Calculations on a (010) slab of copper niobium oxide Cu3Nb2O8 (P-1) (14.4-Å-thick slab) with HSE06 (remark: not the ground state) yield a magnetic moment of 0.23 μB per atom.

Calculations on P_Se (site 2 of 2) in BiSc4AsSe2 (P2/m) (1-in-8 replacement) with r2SCAN+SOC yield a density of states within about 0.4 eV of the Fermi level of 0.423 states/eV per atom.

Calculations on Co_In in InN (indium nitride) (1-in-18 replacement) with r2SCAN yield a lattice constant a of 3.530 Å, a lattice constant c of 5.699 Å, a mean distance from the doped site to its 4 nearest neighbours of 1.973 Å and a change in volume per atom of -1.703 %.

Calculations on a neutral Pt vacancy (site 2 of 3) in Pt5Cu7 (C2/m) (36-atom cell, Pt-rich) with r2SCAN yield a formation energy of 1.53 eV.